DFT results

Formula & Symmetry & Case & Functional & Remark & Result \\
\hline
orthorhombic Ta$_3$W$_3$Mo$_2$ & Cmm2 & - & MACE-MPA-0 (machine-learned potential) & without LO-TO splitting & ω$_{max}$(Γ) 219 cm⁻¹ \\
monoclinic In$_3$AlSb$_4$ & P2/m & [100], [010] shear strain component = +2.4% & DFT (r2SCAN) & - & D(E) averaged from about 0.2 eV below to about 0.2 eV above E$_F$ 0.595 states/eV per atom; strain energy E$_s$ 1.115 meV/atom; shearing stress (τ) 0.543 GPa \\
trigonal Ga$_6$NP$_4$As & P3m1 & - & BEEF-vdW & without LO-TO splitting & ω$_{max}$(Γ) 540 cm⁻¹ \\
tetragonal Nb$_3$W$_4$Mo & I4/mmm & - & DFT (r2SCAN) & - & cell volume per atom 16.5 Å3/atom \\
Ca4Ti3O10 & I4/mmm & at 5 GPa & DFT (r2SCAN) & - & orientationally averaged effective hole mass (harmonic average) 1.271 m_0 \\
trigonal TiMo$_3$S$_2$Te$_6$ & P3m1 & under 1.5 GPa & hybrid DFT (HSE06) & - & calculated E$_g$ 0.00 eV \\
orthorhombic RuIrO$_4$ & Pmn2$_1$ & biaxial ε$_∥$ = -1.2%, (001) plane & DFT (r2SCAN) & doubtful: the average over energy may be far from the value at the Fermi level itself, and can even change the other way & D(E) averaged from about 0.4 eV below to about 0.4 eV above E$_F$ 0.486 states/eV per atom \\
tetragonal AgCdSbS$_4$ & I$\bar{4}$ & fixed AgCdPS$_4$ cell & DFT (PBEsol) & - & electron effective mass m* 0.22 m_0 \\